Computed values

Compound & Space group & System & Theory & Remark & Result \\
\hline
LiLa₂CuO₂S₂ & P4̄m2 & - & DFT-LDA & - & calculated band gap 2.02 eV \\
Pd₃NiSn₂Sb₆ & R3̄ & cell parameters taken from Pd₃AuSn₂Sb₆ & optB88-vdW & - & density of states within about 0.4 eV of the Fermi level 0.454 states/eV per atom \\
LiTaPt₂ & P4/mmm & - & DFT (PBEsol) & doubtful & mean Fermi velocity 5.874 10⁵ m/s; elastic constant C33 174.6 GPa \\
LaFeIrSi₂ & I4̄m2 & - & vdW-DF-cx & - & density of states within about 0.2 eV of the Fermi level 0.540 states/eV per atom \\